Y$_3$Sc$_2$InN$_6$, (010)-oriented slab, approximately 7 Å in thickness, {110}-oriented in the parent tetragonal frame, lanthanum in place of the outermost yttrium
functional: HSE
calculated energy gap: 1.1 eV

orthorhombic ZrTiNbN$_3$ in Imm2, orthorhombic
functional: WC
remark: doubtful: it includes the strain energy of another functional's geometry
formation enthalpy: -1.9 eV atom⁻¹

rhombohedral PrTiO$_3$ in R$\bar{3}$c, rhombohedral
functional: MACE-MPA-0 (machine-learned potential)
mean atomic volume: 12 Å3/atom

(100)-oriented beta-manganese dioxide surface in P4$_2$/mnm, tetragonal, d$_{slab}$ = 8.9 Å
functional: PW91
remark: not the ground state
net magnetization: 1.0 μ_B/atom

fcc gold
functional: PET-OMAD-S (machine-learned potential)
B$_0$: 161 GPa
experiment: bulk modulus 180 GPa (fcc)

ScAlN2 in P4/mmm
functional: GGA-PBEsol
calculated minimum vertical band gap: 0.596 eV

cubic Ir$_3$Pt in Pm$\bar{3}$m, cubic
functional: GGA-PBEsol
density: 22.45 g cm⁻³
⟨d$_{NN}$⟩: 2.723 angstrom
length of lattice vector a: 3.850 angstrom
avg. distance from Pt to its 12 NNs: 2.723 angstrom
avg. distance from Ir to its 12 NNs: 2.723 angstrom

CuAgZn4In2Se8 in Amm2
functional: GGA-PBEsol
electron effective mass m*: 0.04 m₀

orthorhombic WMoSi$_4$ in Cmmm, orthorhombic, point defect $\mathrm{V_{W}}^{0}$, 48-atom supercell
functional: DFT-LDA
mean outward displacement of first-shell atoms from the defect site: -0.054 angstrom
maximum displacement of a host atom from its unrelaxed position: 0.070 angstrom

HfTaTe4, Sc substituting for Hf in a sheet, 25% Sc
functional: GGA-PBEsol
average DOS within approximately ±0.4 eV of the Fermi level: 0.425 states/eV per atom

Y$_2$Te$_2$Se, point defect $\mathrm{Sb_{Te}}$ in a sheet, substitution level 1/14
functional: GGA-PBEsol
remark: doubtful: the moment doesn't fit the electron count, so bands are partly filled on this k-mesh
net spin magnetic moment per cell: 0.556 Bohr magnetons
largest on-site spin moment: 0.148 Bohr magnetons

CaFCl, point defect $\mathrm{V_{F}}^{0}$ (site 1 of 3) in a sheet, 36-atom supercell
functional: GGA-PBE
calculated largest eigenvalue gap in the neighborhood of the Fermi level: 4.995 eV
calculated energy gap between occupied and unoccupied states: 0.000 eV

rhombohedral HfNbCN in R3m, rhombohedral, point defect $\mathrm{Zr_{Nb}}$, substitution level 1/7
functional: GGA-PBE
average DOS within approximately ±0.4 eV of the Fermi level: 0.296 states/eV per atom

(001)-oriented monoclinic scandium tantalate surface in C2/m, monoclinic, d$_{slab}$ = 6.5 Å
functional: GGA-PBE
remark: doubtful: it includes the strain energy of another functional's geometry
specific surface energy: 0.5 J/m²

Cd4HgTe2Se3 in Cm
functional: r²SCAN
m$_h$* (harmonic average over directions): 0.160 m₀
alloy formation enthalpy from the Imm2 parent compounds Cd$_4$HgTe$_5$ and Cd$_4$HgSe$_5$: 13.81 meV atom⁻¹

trigonal InGaAlSb$_3$ in P3m1, trigonal, point defect $\mathrm{V_{Al}}^{0}$, 24-atom supercell, elemental reference states
functional: MACE-MPA-0 (machine-learned potential)
defect formation enthalpy ΔH$_f$: 1.7 eV